When SnGe2SiO8 [P3] is calculated with HSE06@PBE, the theoretical bandgap energy is 4.7 eV.
When InAlPAs [Pmm2] (biaxially strained by +2.4% in the (001) plane) is calculated with DFT (PBE), the theoretical bandgap energy is 0.8 eV.